Computed values

Fe-Co-Ni compound Fe4CoNi in #38 by MACE-MPA-0 (machine-learned potential) (remark: without LO-TO splitting) => highest Γ-point phonon frequency 277 cm-1
LaAg2 in P6/mmm by DFT-PBEsol (remark: without LO-TO splitting) => highest Γ-point phonon frequency 152 cm-1
ordered In0.5Ga0.5P0.5Sb0.5 in #156, under an applied pressure of 1.5 GPa by DFT-PBEsol (remark: without LO-TO splitting) => highest Γ-point phonon frequency 340 cm-1
HfTa2 in Fd-3m, on the lattice of HfV2 by PET-MAD-S 1.6 (machine-learned potential) (remark: without LO-TO splitting) => highest Γ-point phonon frequency 346 cm-1
Mo2SSe2Te in P3m1, +0.5% biaxial strain in the (0001) plane by DFT (LDA) (remark: without LO-TO splitting) => highest Γ-point phonon frequency 423 cm-1
ordered Sn0.5Ge0.25Si0.25 in #156, under an applied pressure of 3 GPa by GFN1-xTB (tight binding) (remark: without LO-TO splitting) => highest Γ-point phonon frequency 376 cm-1
Li2BiF5 (lithium bismuth fluoride) in #87 by SevenNet-l3i5+D3(BJ) (machine-learned potential) (remark: without LO-TO splitting) => highest Γ-point phonon frequency 684 cm-1
HfSi7C8 in P3m1 by PET-OMat-S (machine-learned potential) (remark: without LO-TO splitting) => highest Γ-point phonon frequency 894 cm-1
CdCl2 in R-3m, +1.5% biaxial strain in the (0001) plane by DFT (LDA) (remark: without LO-TO splitting) => highest Γ-point phonon frequency 230 cm-1
ScGa2AlO6 (scandium gallium aluminum oxide) in #146 by DFT-PBEsol (remark: without LO-TO splitting) => highest Γ-point phonon frequency 676 cm-1
rutile zinc(II) fluoride in #136, +1.6% isotropic strain within the (001) plane by DFT-PBE (remark: without LO-TO splitting) => highest Γ-point phonon frequency 467 cm-1 [measured: unstrained ZnF2 (rutile, P42/mnm): highest zone-centre phonon = 522 cm⁻¹ (B2g Raman)]
Ag-Cu-Ni-Sn compound Ag3Cu2NiSn2 in #25 by PET-OMat-S (machine-learned potential) (remark: without LO-TO splitting) => highest Γ-point phonon frequency 183 cm-1
Cs2PtBr6 (cesium hexabromoplatinate(IV)) in #225, cell parameters taken from Cs2PtCl6 by DFT-PBEsol (remark: without LO-TO splitting) => highest Γ-point phonon frequency 237 cm-1
rock-salt hafnium(IV) carbide in #225 by DFT-PBEsol (remark: without LO-TO splitting) => highest Γ-point phonon frequency 451 cm-1
ZnCl2 (zinc(II) chloride), atomically thin sheet, biaxial strain ε_∥ = +1% by PET-MAD-S 1.6 (machine-learned potential) (remark: without LO-TO splitting) => highest Γ-point phonon frequency 261 cm-1
YScInN3 (yttrium scandium indium nitride) in #156 by PET-OMat-S (machine-learned potential) (remark: without LO-TO splitting) => highest Γ-point phonon frequency 574 cm-1